| compound | symmetry | system | functional | E_vac − E_F [eV] | experiment |
|---|---|---|---|---|---|
| Sc2Ta3Hg2C4 | R-3m | (0001) surface | r²SCAN | 4.22 | - |
| (20-1) Ni2Ti2Hf surface | C2/m | spin-paired calculation | r²SCAN | 3.35 | - |
| (113) Al3CoTi2 surface | P-4m2 | - | r²SCAN | 4.38 | - |
| RuIr3Te8 | P-3m1 | (0001) surface | r²SCAN | 5.02 | - |
| (10-14) Hf3B4N surface | P6_3/mmc | - | r²SCAN | 3.89 | - |
| (0001) Hg4Ti4C3 surface | P-3m1 | - | r²SCAN | 4.50 | - |
| Co2GaGe2 | P-3m1 | (11-20) surface, no spin | GGA-PBEsol | 4.82 | - |
| (10-12) Ti9O2N4 surface | P-3c1 | - | r²SCAN | 3.07 | - |
| (01-11) Al3Pt2 surface | P-3m1 | - | r²SCAN | 4.41 | - |
| (103) Al2RhFe2 surface | I4/mmm | - | r²SCAN | 4.32 | - |
| (102) Ti8ZrO6 surface | P2/m | - | r²SCAN | 3.42 | - |
| (131) V5B6 surface | Cmmm | - | r²SCAN | 4.66 | - |
| (010) Al2FeReTa2 surface | Cmcm | - | r²SCAN | 4.20 | - |
| (013) orthorhombic Cr2B surface | - | - | r²SCAN | 4.66 | Cr2B (Fddd): work function 2.46 eV (extrapolated to 0 K from linear high-temperature dependence) |
| MgZrAs2 | I41/amd | (001) surface | r²SCAN | 4.62 | - |
| LaPt2Si | I41/amd | (114) surface | r²SCAN | 3.63 | - |
| (111) Ru2MnV4Ti surface | P4/mmm | - | r²SCAN | 4.27 | - |
| (111) A15 GaMo3 surface | Pm-3n | - | r²SCAN | 4.11 | - |
| (110) Al2Rh3Co3 surface | P4/mmm | - | r²SCAN | 4.77 | - |
| Fe2Rh3Zn | P-3m1 | (11-20) surface | r²SCAN | 4.72 | - |
| (11-21) W5N6 surface | P6_3/mcm | - | r2SCAN+rVV10 | 4.79 | - |
| BaCaPd4Si4 | P4/mmm | (103) surface | r²SCAN | 3.70 | - |
| (001) ThGe2 surface | Cmcm | - | r²SCAN | 3.71 | - |
| (01-14) Ga4Zn2Ir2Co3 surface | P-3m1 | spin-paired calculation | GGA-PBEsol | 4.86 | - |
| (21-30) Sn3Ag2Ni surface | P6_3/mmc | spin-paired calculation | r2SCAN+rVV10 | 4.43 | - |